Calculated properties

| Crystal | Space group | System | Theory | Remark | Result | experiment |
|---|---|---|---|---|---|---|
| calcium iridate (CaIrO3) | Cmcm, no. 63 | neutral boron in an interstitial position (B_i), calculated in a cell of 30 atoms | PBEsol | doubtful | net spin moment of the cell 0.000 μB | - |
| B1 strontium monosulfide | - | (110)-oriented surface, 4.2 Å thick | HSE06@PBE | - | ionization energy 5.30 eV | - |
| ordered InP0.5Sb0.5 | - | (11-20) slab, ~8 Å thick, indexed on the ordered crystal's axes | PBEsol | - | work function 4.10 eV | - |
| WHf2MoSe8 | Pmm2 | - | LDA | - | density of states within about 0.4 eV of the Fermi level 0.553 states/eV per atom | - |
| MoSi7C8 | R3m, no. 160 | carbon-site nitrogen (NC) (site 5 of 8), 12.5% N-doped | LDA | - | density of states within about 0.4 eV of the Fermi level 0.219 states/eV per atom | - |
| ordered In0.5Ga0.5Se0.5Te0.5 | Cm, no. 8 | 2D sheet, 3 layers thick | r2SCAN+D3(BJ) | - | theoretical band gap 0.76 eV | - |
| BiSbTe3 | Cm | sheet, 1 layer | LDA | - | electron affinity 4.53 eV | - |
| InSc3Al2N6 | P3m1, no. 156 | scandium-site iron (FeSc) (site 2 of 3), 1 of 9 replaced | LDA | - | net spin moment of the cell 5 μB; largest spin moment on one atom 3.703 μB | - |
| TiCuAl4 | Amm2, no. 38 | (010)-oriented surface, 5.9 Å thick | EAM (force field) | - | surface energy 1.12 J/m² | - |
| zinc-blende ZnS | - | (110)-oriented surface, 5.7 Å thick | PBE0@PBE | - | theoretical band gap 4.15 eV | bulk ZnS (cubic, F-43m): band gap 3.68 eV (298 K) |
| YTaW4 | F-43m, no. 216 | neutral yttrium vacancy defect (VY), 24-atom supercell, elemental reference states | PBEsol | - | formation energy 5.48 eV | - |
| ordered Hf0.75Zr0.25O2 | P-4m2, no. 115 | - | HSE06 | - | theoretical widest gap near the Fermi level 6.064 eV; theoretical gap between filled and empty levels 6.064 eV | - |